DFT results

We ran r2SCAN+U+rVV10 on LiTlFe2Cl8 [C2/m] and found that its Fe spin moment magnitude (with SOC) is 3.89 Bohr magnetons and its Cl spin moment magnitude (with SOC) is 0.14 Bohr magnetons.
When BaSc$_{2}$O$_{4}$ [Fd$\bar{3}$m, cubic] is calculated with DFT-r2SCAN, the B$_{0}$ is 130 GPa.
We ran DFT-r2SCAN on Nb14MoSn [P4/mmm] and found that its density of states at the Fermi level is 1.12 per eV per atom.
When C$_{4}$H$_{12}$N$_{2}$NiO$_{6}$S$_{2}$ [P2$_{1}$/c, monoclinic] is calculated with r2SCAN+rVV10, the opposite-spin valence band edge below the VBM is 0.48 eV and the opposite-spin CBM relative to the overall CBM is 2.43 eV.
When YCrMoO6 [P-31c] is calculated with r2SCAN+U, the mean Bader basin volume V$_{Bader}$ of Y is 12.8 Å^3, the mean Bader basin volume V$_{Bader}$ of Cr is 7.6 Å^3, the mean Bader basin volume V$_{Bader}$ of Mo is 8.3 Å^3 and the mean Bader basin volume V$_{Bader}$ of O is 13.4 Å^3.
We ran DFT-HSE06 on K$_{4}$NaCuO$_{2}$Se [P4/mmm, tetragonal] and found that its theoretical VBM–CBM gap is 2.55 eV.
When CaCeBi [I4/mmm, tetragonal] is calculated with r2SCAN+rVV10, the Ce–Ce nearest-neighbor distance is 3.24 angstrom and the NN Ca–Bi separation is 3.25 angstrom.
When Zr$_{2}$Au$_{3}$Ga [Fmmm, orthorhombic] is calculated with DFT-r2SCAN, the n(Zr 4d) per atom summed over filled states is 3.1, the E$_{F}$-referenced center of mass of the occupied Zr 4d partial DOS is -2.38 eV, the n(Au 5d) per atom summed over filled states is 9.5, the E$_{F}$-referenced center of mass of the occupied Au 5d partial DOS is -5.27 eV, the n(Ga 4s) per atom summed over filled states is 1.3 and the E$_{F}$-referenced center of mass of the occupied Ga 4s partial DOS is -7.06 eV.
When ZrSi$_{2}$O$_{6}$ [C2/c, monoclinic] is calculated with DFT-r2SCAN, the effective mass of holes in the c direction is 2.0 mₑ, the m$_{h}$* along b is 4.2 mₑ and the effective hole mass m$_{h}$ along the reciprocal axis a* is 50 mₑ.
When LaRuSn [C2/m, monoclinic] is calculated with DFT-r2SCAN (remark: metallic, and in good metals electrons carry most of the heat), the ratio of bulk to shear moduli (K/G) is 2.07, the v$_{l}$ is 3.89 km/s, the transverse speed of sound is 2.11 km/s, the average acoustic velocity is 2.35 km/s, the Debye temp. is 242 K and the κ$_{ph}$,min is 0.54 W/(m K).
We ran DFT-r2SCAN on Hf$_{3}$ZrSn$_{2}$C$_{2}$ [P3m1, trigonal] and found that its shear modulus is 91.8 GPa, its Young's modulus of elasticity is 227 GPa, its Poisson's ratio σ is 0.24, its density is 10.5 g cm⁻³, its hydrostatic bulk modulus is 144 GPa and its Ranganathan–Ostoja-Starzewski anisotropy index is 0.09.
When chromous bromide [C2/m, monoclinic] is calculated with r2SCAN+U+rVV10, the n(Cr 3d) per atom summed over filled states is 4.7, the occupied Cr 3d band centre relative to the VBM is -1.81 eV, the n(Br 4p) per atom summed over filled states is 5.4 and the occupied Br 4p band centre relative to the VBM is -3.32 eV.